First-principles data

When tetragonal Y2Mg3 (space group P4/mmm, tetragonal) is calculated with r2SCAN meta-GGA, the ⟨V_Bader⟩(Y) is 23.9 Å^3 and the ⟨V_Bader⟩(Mg) is 28.6 Å^3.

We ran r2SCAN meta-GGA on tetragonal Sc2IrPt3Si4 (space group P-4m2, tetragonal) and found that its ⟨V_Bader⟩(Sc) is 11.3 Å^3, its ⟨V_Bader⟩(Ir) is 21.1 Å^3, its ⟨V_Bader⟩(Pt) is 24.6 Å^3 and its ⟨V_Bader⟩(Si) is 10.7 Å^3.

We ran r2SCAN meta-GGA on Sc5CoPd2 (space group Pbam) and found that its ⟨V_Bader⟩(Sc) is 12.5 Å^3, its ⟨V_Bader⟩(Co) is 27.5 Å^3 and its ⟨V_Bader⟩(Pd) is 30.2 Å^3.

When orthorhombic Ru3Ir (space group Pmmn, orthorhombic) is calculated with r2SCAN meta-GGA, the ⟨V_Bader⟩(Ru) is 13.1 Å^3 and the ⟨V_Bader⟩(Ir) is 15.3 Å^3.

We ran r2SCAN meta-GGA on orthorhombic Sr2AuSi3 (space group Fmmm, orthorhombic) and found that its ⟨V_Bader⟩(Sr) is 19.3 Å^3, its ⟨V_Bader⟩(Au) is 30.4 Å^3 and its ⟨V_Bader⟩(Si) is 24.2 Å^3.

We ran r2SCAN meta-GGA on trigonal AcGeSbO6 (space group P-31c, trigonal) and found that its ⟨V_Bader⟩(Ac) is 22.6 Å^3, its ⟨V_Bader⟩(Ge) is 6.2 Å^3, its ⟨V_Bader⟩(Sb) is 9.0 Å^3 and its ⟨V_Bader⟩(O) is 14.5 Å^3.

We ran r2SCAN+rVV10 on monoclinic ThICl (space group P21/m, monoclinic) and found that its ⟨V_Bader⟩(Th) is 25.9 Å^3, its ⟨V_Bader⟩(I) is 40.3 Å^3 and its ⟨V_Bader⟩(Cl) is 28.0 Å^3.

When cubic NdMgCu4 (space group F-43m, cubic) is calculated with r2SCAN meta-GGA, the ⟨V_Bader⟩(Nd) is 19.5 Å^3, the ⟨V_Bader⟩(Mg) is 6.7 Å^3 and the ⟨V_Bader⟩(Cu) is 17.4 Å^3.

When CsCe2CuTe4 (space group Cmcm) is calculated with r2SCAN+rVV10, the ⟨V_Bader⟩(Cs) is 37.3 Å^3, the ⟨V_Bader⟩(Ce) is 23.0 Å^3, the ⟨V_Bader⟩(Cu) is 16.9 Å^3 and the ⟨V_Bader⟩(Te) is 45.6 Å^3.

When orthorhombic MgNiCoO4 (space group Imma, orthorhombic) is calculated with r2SCAN+U, the ⟨V_Bader⟩(Mg) is 5.2 Å^3, the ⟨V_Bader⟩(Ni) is 7.6 Å^3, the ⟨V_Bader⟩(Co) is 7.1 Å^3 and the ⟨V_Bader⟩(O) is 12.0 Å^3.

When Fr3RbTe2 (space group P-4m2) is calculated with r2SCAN+rVV10, the ⟨V_Bader⟩(Fr) is 48.5 Å^3, the ⟨V_Bader⟩(Rb) is 34.1 Å^3 and the ⟨V_Bader⟩(Te) is 66.7 Å^3.

We ran r2SCAN meta-GGA on rhombohedral Ti4NbNi5Sn5 (space group R3m, rhombohedral) and found that its ⟨V_Bader⟩(Ti) is 11.3 Å^3, its ⟨V_Bader⟩(Nb) is 15.8 Å^3, its ⟨V_Bader⟩(Ni) is 16.7 Å^3 and its ⟨V_Bader⟩(Sn) is 22.9 Å^3.

When tetragonal Zr8Pd3Ag (space group P4/mmm, tetragonal) is calculated with r2SCAN meta-GGA, the ⟨V_Bader⟩(Zr) is 18.1 Å^3, the ⟨V_Bader⟩(Pd) is 23.4 Å^3 and the ⟨V_Bader⟩(Ag) is 24.3 Å^3.

We ran r2SCAN meta-GGA on V2CoPt2 (space group C2/m) and found that its ⟨V_Bader⟩(V) is 9.7 Å^3, its ⟨V_Bader⟩(Co) is 11.9 Å^3 and its ⟨V_Bader⟩(Pt) is 18.7 Å^3.

When orthorhombic MoCrCoIr (space group Pmmm, orthorhombic) is calculated with r2SCAN meta-GGA, the ⟨V_Bader⟩(Mo) is 13.5 Å^3, the ⟨V_Bader⟩(Cr) is 9.9 Å^3, the ⟨V_Bader⟩(Co) is 11.3 Å^3 and the ⟨V_Bader⟩(Ir) is 18.2 Å^3.

We ran r2SCAN+rVV10 on rhombohedral K4BeP2 (space group R-3m, rhombohedral) and found that its ⟨V_Bader⟩(K) is 24.9 Å^3, its ⟨V_Bader⟩(Be) is 4.2 Å^3 and its ⟨V_Bader⟩(P) is 55.8 Å^3.

We ran r2SCAN+rVV10 on triclinic KGdCl4 (space group P-1, triclinic) and found that its ⟨V_Bader⟩(K) is 20.8 Å^3, its ⟨V_Bader⟩(Gd) is 16.2 Å^3 and its ⟨V_Bader⟩(Cl) is 31.7 Å^3.

We ran r2SCAN meta-GGA on eta-carbide-type Mo3Co3N and found that its ⟨V_Bader⟩(Mo) is 13.8 Å^3, its ⟨V_Bader⟩(Co) is 11.2 Å^3 and its ⟨V_Bader⟩(N) is 8.6 Å^3.

We ran r2SCAN meta-GGA on hexagonal Mg2Zr3Pd3 (space group P63/mcm, hexagonal) and found that its ⟨V_Bader⟩(Mg) is 5.9 Å^3, its ⟨V_Bader⟩(Zr) is 17.1 Å^3 and its ⟨V_Bader⟩(Pd) is 29.1 Å^3.

When MgTi2O4 (space group Imma) is calculated with r2SCAN+U, the ⟨V_Bader⟩(Mg) is 4.5 Å^3, the ⟨V_Bader⟩(Ti) is 8.9 Å^3 and the ⟨V_Bader⟩(O) is 13.8 Å^3.

We ran r2SCAN meta-GGA on tetragonal CaCo2AsP (space group I4mm, tetragonal) and found that its ⟨V_Bader⟩(Ca) is 12.6 Å^3, its ⟨V_Bader⟩(Co) is 12.4 Å^3, its ⟨V_Bader⟩(As) is 20.2 Å^3 and its ⟨V_Bader⟩(P) is 18.2 Å^3.

We ran r2SCAN+U on monoclinic Li2Ni3RhO8 (space group C2/m, monoclinic) and found that its ⟨V_Bader⟩(Li) is 3.2 Å^3, its ⟨V_Bader⟩(Ni) is 7.3 Å^3, its ⟨V_Bader⟩(Rh) is 11.1 Å^3 and its ⟨V_Bader⟩(O) is 12.2 Å^3.

When orthorhombic SrRhBi2 (space group Cmcm, orthorhombic) is calculated with r2SCAN+rVV10, the ⟨V_Bader⟩(Sr) is 21.3 Å^3, the ⟨V_Bader⟩(Rh) is 23.9 Å^3 and the ⟨V_Bader⟩(Bi) is 33.9 Å^3.

We ran r2SCAN+rVV10 on monoclinic C2HAgN4O2 (space group P21/c, monoclinic) and found that its ⟨V_Bader⟩(Ag) is 20.2 Å^3, its ⟨V_Bader⟩(C) is 6.2 Å^3, its ⟨V_Bader⟩(O) is 14.6 Å^3, its ⟨V_Bader⟩(N) is 10.5 Å^3 and its ⟨V_Bader⟩(H) is 4.5 Å^3.

We ran r2SCAN meta-GGA on orthorhombic K3CuGe4 (space group Pmmn, orthorhombic) and found that its ⟨V_Bader⟩(K) is 24.0 Å^3, its ⟨V_Bader⟩(Cu) is 20.3 Å^3 and its ⟨V_Bader⟩(Ge) is 35.3 Å^3.

We ran r2SCAN+rVV10 on triclinic Ag8GeTe6 (space group P1, triclinic) and found that its ⟨V_Bader⟩(Ag) is 21.2 Å^3, its ⟨V_Bader⟩(Ge) is 18.8 Å^3 and its ⟨V_Bader⟩(Te) is 33.3 Å^3.

We ran r2SCAN meta-GGA on monoclinic Pt3Sn2Ge2 (space group C2/m, monoclinic) and found that its ⟨V_Bader⟩(Pt) is 22.1 Å^3, its ⟨V_Bader⟩(Sn) is 21.0 Å^3 and its ⟨V_Bader⟩(Ge) is 15.2 Å^3.

When orthorhombic K2NaNpO5 (space group Immm, orthorhombic) is calculated with r2SCAN meta-GGA, the ⟨V_Bader⟩(K) is 19.8 Å^3, the ⟨V_Bader⟩(Na) is 11.3 Å^3, the ⟨V_Bader⟩(Np) is 13.0 Å^3 and the ⟨V_Bader⟩(O) is 17.9 Å^3.

We ran r2SCAN meta-GGA on HfNbAl (space group Imma) and found that its ⟨V_Bader⟩(Hf) is 17.6 Å^3, its ⟨V_Bader⟩(Nb) is 21.4 Å^3 and its ⟨V_Bader⟩(Al) is 17.5 Å^3.

We ran r2SCAN meta-GGA on Ca4Mg3Cu (space group P4/mmm) and found that its ⟨V_Bader⟩(Ca) is 17.5 Å^3, its ⟨V_Bader⟩(Mg) is 41.8 Å^3 and its ⟨V_Bader⟩(Cu) is 35.1 Å^3.

When orthorhombic Tl2S5 (space group P212121, orthorhombic) is calculated with r2SCAN+rVV10, the ⟨V_Bader⟩(Tl) is 28.9 Å^3 and the ⟨V_Bader⟩(S) is 24.4 Å^3.

When triclinic C16H11F3O (space group P-1, triclinic) is calculated with r2SCAN+rVV10, the ⟨V_Bader⟩(C) is 9.8 Å^3, the ⟨V_Bader⟩(H) is 6.4 Å^3, the ⟨V_Bader⟩(O) is 17.0 Å^3 and the ⟨V_Bader⟩(F) is 15.5 Å^3.